formula & symmetry & theory & result \\
\hline
Zr₂ON₂ & Pnma, no. 62 & r²SCAN + spin-orbit coupling & hole-band spin splitting 0.00 meV; k-linear spin-splitting coefficient of the valence band 0.00 eV Å; energy separation of the spin-split conduction bands 0.00 meV; CB spin-splitting coefficient α 0.00 eV Å \\
RbSrGaF6 & P312 & r²SCAN + spin-orbit coupling & hole-band spin splitting 0.00 meV; energy separation of the spin-split conduction bands 0.00 meV \\
Ba₂Se₃ & Cmc2₁, no. 36 & r²SCAN + spin-orbit coupling & hole-band spin splitting 0.00 meV; k-linear spin-splitting coefficient of the valence band 0.10 eV Å; energy separation of the spin-split conduction bands 1 meV; CB spin-splitting coefficient α 0.13 eV Å \\
Cs₂Pt₃S₄ & Fmmm, no. 69 & r²SCAN + spin-orbit coupling & hole-band spin splitting 0.00 meV; k-linear spin-splitting coefficient of the valence band 0.00 eV Å; energy separation of the spin-split conduction bands 0.00 meV; CB spin-splitting coefficient α 0.00 eV Å \\